Computed values

Crystal, Space group, System, Functional, Remark, Substitution energy [eV]
GeSi9, Cm, "B substituting for Si (site 1 of 5), 1 in 27", LDA, doubtful: it includes the strain energy of another functional's geometry, 0.61
gamma-InSe, R3m, "Si substituting for In (site 1 of 2), 1 in 14", vdW-DF2, doubtful: it includes the strain energy of another functional's geometry, 1.56
Cd4SeTe3, R3m, "Hg substituting for Cd (site 3 of 4), 1 in 16", PBEsol, -, 0.66
ordered Cd0.5Hg0.5Te, "R3m, no. 160", "Ga substituting for Hg (Ga_Hg), sublattice concentration 1/7", LDA, doubtful, 0.08
CrTaO4, "Cmmm, no. 65", "Hf substituting for Ta (Hf_Ta), in-plane biaxial strain of -3%, (001)-oriented ({001} in the tetragonal setting), 1 of 4 sites doped", PBEsol, doubtful: it includes the strain energy of another functional's geometry, -1.39
MgGeN2, "R-3m, no. 166", "O substituting for N (O_N), sublattice concentration 1/14", PBEsol, -, -1.43
Nb2CS2, R-3m, "P substituting for S, 1 in 14", PET-OMat-S (machine-learned potential), doubtful: it includes the strain energy of another functional's geometry, 1.55
V3Co2NiSi3, "P3m1, no. 156", "Mn substituting for Ni (Mn_Ni), sublattice concentration 1/4", PBE, -, -0.28
HfZr2NbN4, "P-6m2, no. 187", "B substituting for N (B_N) (next to 3 Nb and 3 Zr), sublattice concentration 1/16", MACE-MPA-0 (machine-learned potential), -, 1.95
ordered HgTe0.75S0.25, "P-43m, no. 215", "P substituting for Te (P_Te), sublattice concentration 1/12", PBE+D3, doubtful: it includes the strain energy of another functional's geometry, 0.69
NbSn3S6Se2, "P-3m1, no. 164", "I substituting for Se (I_Se), sublattice concentration 1/6", PBE+D3(BJ), -, 0.01
Hf3GeO8, P-43m, "Y substituting for Hf, 1 in 6", revPBE, doubtful: it includes the strain energy of another functional's geometry, 1.80
ordered Si0.5Ge0.5, "P-6m2, no. 187", "B substituting for Si (B_Si) (next to 4 Si), sublattice concentration 1/16", optB88-vdW, doubtful: it includes the strain energy of another functional's geometry, 0.71
ordered Ge1.5Si1.5N4, "Pm, no. 6", "Sb substituting for Ge (Sb_Ge) (site 2 of 3), sublattice concentration 1/6", PET-OMat-S (machine-learned potential), -, 3.39
MgHg2STe2, "P3m1, no. 156", "Sb substituting for Mg (Sb_Mg), sublattice concentration 1/4", MACE-MPA-0 (machine-learned potential), -, 2.57
R8 Si, R-3, "Ge substituting for Si (site 2 of 2), 1 in 32", LDA, doubtful: it includes the strain energy of another functional's geometry, 0.20